| formula | symmetry | theory | result |
|---|---|---|---|
| Na4SnS4 | P-421c | r²SCAN+rVV10 | lowest Γ-point optical vibrational wavenumber 58 cm^-1; highest Γ-point phonon frequency including LO–TO splitting 371 cm^-1; Pekar factor 1/ε_∞ − 1/ε_0 0.1277 |
| BiPoI | P3m1, #156 | r²SCAN+rVV10 | lowest Γ-point optical vibrational wavenumber 57 cm^-1; highest Γ-point phonon frequency including LO–TO splitting 139 cm^-1; average frequency of the IR-active modes 61 cm^-1 |
| Tl2ZnBr4 | Pnma, #62 | r²SCAN+rVV10 | lowest Γ-point optical vibrational wavenumber -19 cm^-1; highest Γ-point phonon frequency including LO–TO splitting 247 cm^-1 |
| YBr4O(ClO2) | Pc | r²SCAN+rVV10 | lowest Γ-point optical vibrational wavenumber 24 cm^-1; highest Γ-point phonon frequency including LO–TO splitting 794 cm^-1 |